Calculated properties

Within r2SCAN+rVV10, the reaction Cl(g) → Cl(surface) on initially bare NiAl(110), after adsorbing 8.7 Cl per nm² (0.92 nm² cell) (remark: this method missed its lab check) is found to have a mean reaction energy (from zero up to this coverage) of -3.53 eV.
The reaction 1/2 Cl2(g) → Cl(surface) on clean InP(110) surface after uptake of 10.9 Cl atoms/nm² (1.47 nm² cell) was studied in rev-vdW-DF2//r2SCAN+rVV10 (remark: r2SCAN+rVV10 missed its lab check on metals; a rebuilt layer, which a real surface needn't reach), where its mean reaction energy (from zero up to this coverage) equals -1.58 eV and its mean reaction energy (from 8.2 per nm² up to this coverage) equals -1.46 eV.
Within rev-vdW-DF2//r2SCAN+rVV10, the reaction Cl(g) → Cl(surface) on initially bare TiN(100), after adsorbing 2.8 Cl per nm² (0.71 nm² cell) (remark: not checked against measurements) is found to have a mean reaction energy (from zero up to this coverage) of -3.82 eV.
The reaction Cl(surface) + HF(g) → F(surface) + HCl(g) on (2×1) Si(100) with Cl on every dimer atom, one each, after 0.8 nm⁻² of the Cl is displaced by F (1.18 nm² cell) was studied in (RPA+rSE)@PBEsol//r2SCAN+rVV10 (remark: r2SCAN+rVV10 missed its lab check on metals), where its mean reaction energy (from zero up to this coverage) equals -0.24 eV.
Within rev-vdW-DF2//r2SCAN+rVV10, the reaction HBr(g) → HBr(surface, split or whole) on initially bare anatase TiO2(101), after adsorbing 2.6 HBr per nm² (1.16 nm² cell) (remark: not checked against measurements) is found to have a mean reaction energy (from zero up to this coverage) of -1.06 eV and a mean reaction energy (from 1.7 per nm² up to this coverage) of -1.10 eV.
The reaction H(surface) + 1/2 F2(g) → F(surface) + 1/2 H2(g) on Si0.5Ge0.5(100)-2×1 with one H per dimer atom, post-replacement of 4.9 H/nm² with F (1.23 nm² cell) was studied in RPBE//r2SCAN+rVV10 (remark: r2SCAN+rVV10 missed its lab check on metals; a rebuilt layer, which a real surface needn't reach; one random arrangement of the alloy), where its mean reaction energy (from zero up to this coverage) equals -3.47 eV.
The reaction HF(g) → HF(surface, split or whole) on clean (110) surface of GaAs following HF adsorption to a coverage of 8.9 molecules/nm² (1.35 nm² cell) was studied in HSE06//r2SCAN+rVV10 (remark: r2SCAN+rVV10 missed its lab check on metals), where its mean reaction energy (from zero up to this coverage) equals -0.63 eV and its mean reaction energy (from 6.7 per nm² up to this coverage) equals -0.41 eV.
The reaction O(surface) + F2(g) → 2 F(surface) + 1/2 O2(g) on initially bare amorphous Al2O3 slab with 2.7 O/nm² removed and 2 F added in place of each (1.11 nm² cell) was studied in RPBE//r2SCAN+rVV10 (remark: not checked against measurements; a rebuilt layer, which a real surface needn't reach; one patch of a glass that a learned potential made; the slab may be too thin), where its mean reaction energy (from zero up to this coverage) equals -5.19 eV.
The reaction 1/2 H2(g) → H(surface) on iridium (111) surface, bare before adsorption, with 23.6 × 10¹⁴ H atoms/cm² adsorbed (0.76 nm² cell) was studied in rev-vdW-DF2//r2SCAN+rVV10 (remark: r2SCAN+rVV10 missed its lab check), where its mean reaction energy (from zero up to this coverage) equals -0.29 eV and its mean reaction energy (from 15.7 per nm² up to this coverage) equals -0.21 eV.
The reaction 1/2 Cl2(g) → Cl(surface) on aluminum (111) surface, bare before adsorption, with 4.8 × 10¹⁴ Cl atoms/cm² adsorbed (0.83 nm² cell) was studied in rev-vdW-DF2//r2SCAN+rVV10 (remark: r2SCAN+rVV10 missed its lab check; a rebuilt layer, which a real surface needn't reach), where its mean reaction energy (from zero up to this coverage) equals -2.17 eV and its mean reaction energy (from 3.6 per nm² up to this coverage) equals -2.37 eV.
The reaction HF(g) → HF(surface, split or whole) on hydroxylated monoclinic ZrO2(-111), with 4.5 bridging OH per nm², after adsorbing 0.8 HF per nm² (1.33 nm² cell) was studied in RPBE//r2SCAN+rVV10 (remark: not checked against measurements; a rebuilt layer, which a real surface needn't reach), where its mean reaction energy (from zero up to this coverage) equals -1.36 eV.
Within HSE06//r2SCAN+rVV10, the reaction OH(surface) + 1/2 Br2(g) → Br(surface) + 1/2 O2(g) + 1/2 H2(g) on rearranged form of hydroxylated hexagonal La2O3(0001), with OH, after replacing 0.8 OH per nm² by Br (1.20 nm² cell) (remark: not checked against measurements) is found to have a mean reaction energy (from zero up to this coverage) of 0.49 eV.
The reaction OH(surface) + HF(g) → F(surface) + H2O(g) on a-InGaZnO4 with surface OH (rearranged structure) after OH → F exchange at 1.7 sites/nm² (1.16 nm² cell) was studied in rev-vdW-DF2//r2SCAN+rVV10 (remark: not checked against measurements; one patch of a glass that a learned potential made), where its mean reaction energy (from zero up to this coverage) equals -0.37 eV and its mean reaction energy (from 0.9 per nm² up to this coverage) equals -0.38 eV.
The reaction O(surface) + F2(g) → 2 F(surface) + 1/2 O2(g) on initially bare α-MoO3(010) with 0.8 × 10¹⁴ O atoms/cm² each replaced by 2 F (1.29 nm² cell) was studied in HSE06//r2SCAN+rVV10 (remark: not checked against measurements; the slab may be too thin), where its mean reaction energy (from zero up to this coverage) equals -2.94 eV.
Within rev-vdW-DF2//r2SCAN+rVV10, the reaction O(surface) + Br2(g) → 2 Br(surface) + 1/2 O2(g) on rearranged form of bare monoclinic HfO2(001), after replacing 2.8 O per nm² by 2 Br each (1.05 nm² cell) (remark: not checked against measurements; a rebuilt layer, which a real surface needn't reach) is found to have a mean reaction energy (from zero up to this coverage) of -0.12 eV.
Within RPBE//r2SCAN+rVV10, the reaction N(surface) + 3 HF(g) → 3 F(surface) + NH3(g) on AlN(10-10), with one F on each top Al and one H on each top N, after replacing 1.1 N per nm² by 3 F each (0.93 nm² cell) (remark: not checked against measurements; a rebuilt layer, which a real surface needn't reach) is found to have a mean reaction energy (from zero up to this coverage) of -1.97 eV.